First-principles data

DFT-HSE06 run on Al2O5Zr [No. 63] finished: calculated least direct gap = 6.63 eV, calculated band gap with spin-orbit coupling = 6.46 eV
DFT-r2SCAN run on Si6Sn [No. 2] finished: calculated least direct gap = 1.43 eV
DFT-HSE06 run on Mn2P2Sr [No. 164] finished: calculated least direct gap = 2.15 eV
DFT-r2SCAN run on CrNdO6RuSr [No. 4] (remark: 4f levels left out) finished: calculated least direct gap = 0.51 eV
DFT-HSE06 run on corundum-type dicobalt trioxide finished: calculated least direct gap = 3.74 eV
r²SCAN+U+rVV10 run on BiMnF6 [P-1] finished: calculated least direct gap = 1.58 eV
DFT-HSE06 run on LuNb2O8Rb3 [No. 164] finished: calculated least direct gap = 6.09 eV
r²SCANh run on niobyl phosphate (NbPO5) [No. 20] finished: calculated least direct gap = 3.88 eV, density = 4.38 g/cm³, energy above competing phases = 253 meV/atom
DFT-r2SCAN run on HfN4Zr2 [No. 227] finished: calculated least direct gap = 1.22 eV
DFT-r2SCAN run on AlBa3N5W [No. 14] finished: calculated least direct gap = 2.59 eV
DFT-r2SCAN run on SrCaAgF5 [Pnma] finished: calculated least direct gap = 3.15 eV
DFT-r2SCAN run on alpha-quartz GeO2 [P3121], no spin finished: calculated least direct gap = 4.28 eV; vs experiment: GeO2 (hexagonal, quartz type, P3121): band gap 6.6 eV
DFT-HSE06 run on Cs3BI6 [P3] finished: calculated least direct gap = 3.90 eV
DFT-HSE06 run on LiHfPtAl [F-43m] finished: calculated least direct gap = 2.57 eV, calculated band gap with spin-orbit coupling = 1.81 eV
r²SCAN+rVV10 run on Ge3S5 [No. 4] finished: calculated least direct gap = 2.41 eV
r²SCAN+rVV10 run on Cs2MnGaO4(OH)4 [P1], no spin finished: calculated least direct gap = 1.69 eV
r²SCAN+rVV10 run on AsCuInO5 [No. 15] finished: calculated least direct gap = 1.82 eV
r²SCAN+rVV10 run on BiScIrO6 [Pna21] finished: calculated least direct gap = 0.47 eV
DFT-r2SCAN run on AgGaO5Si [No. 51] finished: calculated least direct gap = 2.11 eV
r²SCAN+U run on FeIn2MnO6 [No. 157] finished: calculated least direct gap = 1.00 eV
DFT-HSE06 run on Ga2GeTe3 [R3m] finished: calculated least direct gap = 0.73 eV, calculated band gap with spin-orbit coupling = 0.20 eV
DFT-r2SCAN run on ZnInGeN3 [P21] finished: calculated least direct gap = 1.23 eV
DFT-HSE06 run on Be23P14Si3 [No. 6] finished: calculated least direct gap = 0.68 eV
DFT-r2SCAN run on Ga2N3Si [No. 157] finished: calculated least direct gap = 2.13 eV